First-principles data

Task: estimate the DFT-r2SCAN result for an O atom (bonded to 2 In and 2 Zn at 1.90 to 2.21 Å) in amorphous InGaZnO4 of low density (5.53 g/cm³) (defect-free, quenched sample 2) (remark: such values missed their lab check; a learned potential made the glass).
Answer: ¹⁷O C_Q -1.36 MHz and asymmetry η$_Q$ of the quadrupole coupling tensor 0.53